Calculated properties

zinc-blende GeSi, B_{Si}-Fᵢ complex, an ordered alloy, charge -1, spin 1/2, about C3v symmetry, nucleus: Si with 4 Ge at 2.36 to 2.40 Å, 2.36 Å from the atom with the most spin, mean of 3 alike / PBEsol on HSE06 geometries (remark: this charge is never the stable one; probably depends on the cell's size) / net spin on the atom (in its Voronoi cell): 0.037 electrons
cubic diamond (C), Mg_{C}-V_{C} complex, charge -3, spin 1/2, about Ci symmetry, nucleus: C with 3 C at 1.49 to 1.51 Å and 1 Mg at 2.06 Å, 2.75 Å from the atom with the most spin, mean of 2 alike / r2SCAN on HSE06 geometries / net spin on the atom (in its Voronoi cell): 0.163 electrons
HfZrO4 (Pc), La on Hf's site next to Ti on Hf's site, polar orthorhombic phase, Hf and Zr in alternate (001) planes, charge 0, spin 1/2, about C1 symmetry, nucleus: Ti with 7 O at 1.86 to 2.40 Å, part of the defect, 2.16 Å from the atom with the most spin / PBEsol on HSE06 geometries (remark: a lower, rearranged state exists) / net spin on the atom (in its Voronoi cell): -0.020 electrons
zinc-blende InP (F-43m, cubic), Sn_{In}-V_{P} complex, charge +1, spin 1/2, about Cs symmetry, nucleus: P with 4 In at 2.55 to 2.58 Å, 2.55 Å from the atom with the most spin, mean of 2 alike / DD-PBE0 on HSE06 geometries (remark: this charge is never the stable one) / net spin on the atom (in its Voronoi cell): 0.050 electrons
monoclinic ZrO2 (P21/c), Os on Zr's site, charge +3, spin 1/2, about C1 symmetry, nucleus: Os with 7 O at 1.82 to 2.20 Å, part of the defect and with the most spin / DD-PBE0 on HSE06 geometries / net spin on the atom (in its Voronoi cell): 0.647 electrons
low quartz (O₂Si), C_{Si}-S_{O} complex, charge -1, spin 1/2, about C1 symmetry, nucleus: Si with 4 O at 1.60 to 1.62 Å, 2.71 Å from the atom with the most spin / DD-PBE0 on HSE06 geometries (remark: a lower, rearranged state exists) / net spin on the atom (in its Voronoi cell): 0.005 electrons
β-N₄Si₃, Hf_{Si}-O_{N} complex, charge 0, spin 1/2, on the N site with 3 Si at a mean 1.73 Å, about Cs symmetry, nucleus: Si with 4 N at 1.66 to 1.76 Å, 3.05 Å from the atom with the most spin, mean of 2 alike / DD-PBE0 on HSE06 geometries (remark: this charge is never the stable one) / net spin on the atom (in its Voronoi cell): 0.014 electrons
sinoite (N₂OSi₂), Al_{Si}-B_{Si} complex, charge -1, spin 1/2, about C1 symmetry, nucleus: Si with 1 O at 1.61 Å and 3 N at 1.74 Å, 4.0 Å from the atom with the most spin / DD-PBE0 on HSE06 geometries / net spin on the atom (in its Voronoi cell): 0.002 electrons